Computed values

1. hexagonal boron nitride, Cu interstitial defect, best-case growth conditions for incorporation, μ_Cu = 0 eV with the elemental standard state as zero: r2SCAN+rVV10 with HSE06 band edges (remark: a lower state may be missing; not checked against measurements) charge-state +1 formation energy (EF at the VB maximum) 0.48 eV, charge-state 0 formation energy (EF at the VB maximum) 4.61 eV, charge-state -1 formation energy (EF at the VB maximum) 9.12 eV, charge-state -2 formation energy (EF at the VB maximum) 15.10 eV, ΔHf (EF = E_VBM + Eg/2) 3.24 eV
2. the reaction AlH3Cl* + NiCl* → AlH2Cl* + NiHCl* on Al-terminated Ni2Al3(10-11): harmonic transition-state theory on rev-vdW-DF2 (remark: this method missed its lab check on barriers) log10 of the site-normalized forward rate constant in s⁻¹ at unit coverages, 200 °C 7.6, log10 of the site-normalized forward rate constant in s⁻¹ at unit coverages, 300 °C 8.6, log10 of the site-normalized forward rate constant in s⁻¹ at unit coverages, 400 °C 9.2, log10 of the reverse reaction rate per site in s⁻¹ at unit coverages and 300 °C 7.6
3. intermetallic Cu3Pd (Pm-3m), cleavage along the (111) plane, Cu₃Au-type, interplanar spacing 2.12 Å at the cut, Cu and Pd exposed on both fracture surfaces: r2SCAN meta-GGA dangling-bond density of the as-cut surface 51.4 per nm², longitudinal elastic constant normal to the plane 274 GPa
4. H-terminated Ge(001)-(2×1), reaction SiHCl3(g) + H* → SiHCl2* + HCl(g) (exchange with a surface group; the molecule's Si atom gives one of its own H atoms to the leaving group, and takes the surface's) at a surface Sn atom next to Ge, in-plane supercell area 2.56 nm²: transition-state theory on RPBE//r2SCAN+rVV10 (remark: not checked against measurements) log10 r (r in s⁻¹ per free site), from the gas phase at 1 Torr and 300 °C -16.9, log10 r (r in s⁻¹ per free site), from the gas phase at 1 Torr and 400 °C -14.0, log10 r (r in s⁻¹ per free site), from the gas phase at 1 Torr and 500 °C -11.8